Crystal, Space group, Functional, Remark, Energy of formation [eV per atom], lab value
Ca3Ir2Au, P4/mmm, MACE-MPA-0 (machine-learned potential), -, -0.3, -
Pb2MgS3, P-3m1, DFT (r2SCAN), -, -1.0, -
SrAg2SiSTe3, Cm, r²SCAN+rVV10, doubtful: it relaxed to a cell whose proportions differ from the given one's by over 8%, -0.7, -
NbRuBi, F-43m, rSCAN, -, -0.2, -
TaNb2Pt3, P4/mmm, vdW-DF-cx, doubtful: it includes the strain energy of another functional's geometry, -0.7, -
Sc2SbSe, P4/mmm, mBEEF, -, -1.3, -
Ba2Sr2Mg4Si3Ge, I4mm, DFT (PBEsol), -, -0.5, -
Sc2SnSe, R-3m, r²SCAN-L, doubtful: it relaxed to a cell whose proportions differ from the given one's by over 8%, -1.1, -
BaScMg, Imma, DFT (r2SCAN), -, 0.2, -
ordered Zn0.6Hg0.4Te, R3m, r²SCAN+SOC, doubtful: it includes the strain energy of another functional's geometry, -0.4, -
Cu2CdI4, P-42m, rSCAN, doubtful: it includes the strain energy of another functional's geometry, -0.5, -
VRhGe, F-43m, RPA@r²SCAN, -, -0.4, -
InGa2B2Sb5, R3m, PET-OMAD-S (machine-learned potential), -, 0.3, -
BiSbS2O6F2, Pm, DFT (r2SCAN), -, -1.5, -
TiPtO4, I41md, DFT (PBEsol), -, -1.8, -
Rh2PtIn, P4/mmm, r²SCAN+SOC, -, -0.3, -
ZnBr2, P-3m1, r²SCAN+D3(BJ), -, -1.2, ZnBr2 (I41/acd): formation enthalpy = -328 kJ/mol (298 K)
Al2B2N2SbAs, Cm, r²SCAN+SOC, -, -0.4, -
TiMoTe4, Pmmn, rVV10, -, -0.3, -
MgInZr8Au2, I4/mmm, optB88-vdW, doubtful: it includes the strain energy of another functional's geometry, -0.3, -
BaNi2Cd, R-3m, DFT (r2SCAN), -, 0.0, -
K2RuZnC6N6, Fm-3m, DFT (PBEsol), -, -0.1, -
HfIn2Sn, I-4m2, DFT (PBEsol), -, -0.1, -
MoRuNi2, I-4m2, MACE-MPA-0 (machine-learned potential), -, 0.0, -
Y2Ga2AlBAs6, C2, hybrid DFT (HSE06), -, -0.4, -
ordered Cs0.5Rb1.5S, P-4m2, vdW-DF, -, -1.3, -
Ni2Ru3, R-3m, TM, doubtful: it includes the strain energy of another functional's geometry, 0.2, -
SrGaAlTe2S2, Pnc2, optB88-vdW, -, -1.2, -
TaWMoN3, R3, GAM, -, 0.2, -
PbGeSTe, Cm, DFT (r2SCAN), -, -0.3, -
GaB4As4Sb, Imm2, PET-MAD-S 1.6 (machine-learned potential), -, 0.0, -
BaPbTe2, R-3m, MS1, -, -1.1, -